CsScCdPo₃ [Cmcm] | r2SCAN+rVV10 | density: 6.84 g/cm^3 | energy above the convex hull of competing phases: 1 meV atom⁻¹ | E_coh: 3.22 eV atom⁻¹
NaGeBr₃ [R3c] | r2SCAN+rVV10 | incompressibility: 18 GPa